Calculated properties

GaInTa2Hf2 (P2/m, #10), 1:1 superlattice by r2SCAN → DOS within ~0.4 eV of EF 0.622 states/eV per atom
TiNbW2C3 (P2/m), 2 + 2 superlattice by PBEsol → DOS within ~0.4 eV of EF 0.325 states/eV per atom
TiZrSe4 (C2/m, #12) by LDA → DOS within ~0.4 eV of EF 0.285 states/eV per atom
Ga2PSb (C2/m, #12) by LDA → DOS within ~0.4 eV of EF 0.410 states/eV per atom
Mo3Ta (Fm-3m, #225) by HSE06 → DOS within ~0.4 eV of EF 0.405 states/eV per atom
NiCoRh2Mo4 (Pmm2, #25), 1:1 superlattice by rSCAN (remark: doubtful: the average over energy may be far from the value at the Fermi level itself, and can even change the other way) → DOS within ~0.4 eV of EF 0.766 states/eV per atom
Ni4PdFe (P-3m1, #164), 1:1 superlattice by r2SCAN → DOS within ~0.4 eV of EF 1.093 states/eV per atom, spin polarization near the Fermi level -72.49 %, maximum spin magnetic moment on a single atom 3.078 Bohr magnetons
HfFeIrGa (F-43m) by PBEsol → DOS within ~0.4 eV of EF 0.318 states/eV per atom
PtAuAg2 (R3m) by v2-sregTM → DOS within ~0.4 eV of EF 0.355 states/eV per atom
Nb3Ta3Te2 (R32, #155), 1:1 superlattice by N12 → DOS within ~0.4 eV of EF 0.518 states/eV per atom
RuFeSr2O6 (Fm-3m, #225) by PBEsol → DOS within ~0.4 eV of EF 0.494 states/eV per atom, spin polarization near the Fermi level 32.07 %, maximum spin magnetic moment on a single atom 3.028 Bohr magnetons
MnTa4P (P4/mcc, #124) by PBEsol → DOS within ~0.4 eV of EF 0.941 states/eV per atom